formula; symmetry; case; theory; remark; initial-state O 1s binding-energy shift from the perfect crystal (one atom 2.3 Å from the defect's centre) [eV]; initial-state O 1s binding-energy shift from the perfect crystal (one atom 2.4 Å from the defect's centre) [eV]; initial-state O 1s binding-energy shift from the perfect crystal (one atom 2.5 Å from the defect's centre) [eV]; initial-state O 1s binding-energy shift from the perfect crystal (one atom 2.6 Å from the defect's centre) [eV]; initial-state O 1s binding-energy shift from the perfect crystal (one atom 2.8 Å from the defect's centre, the lower in value of 2 sorts there) [eV]; initial-state O 1s binding-energy shift from the perfect crystal (one atom 2.8 Å from the defect's centre, the higher in value of 2 sorts there) [eV]
ZrHfO4; Pc; C–Y complex (CO–YHf), polar orthorhombic polymorph, (001) planes occupied alternately by hafnium and zirconium, defect of net charge +1 at the oxygen position 2.04 to 2.16 Å from 2 Zr and 2.13 Å from 1 Hf; r2SCAN; such values missed their lab check; 1.64; 0.19; -0.07; 0.38; -0.10; 1.57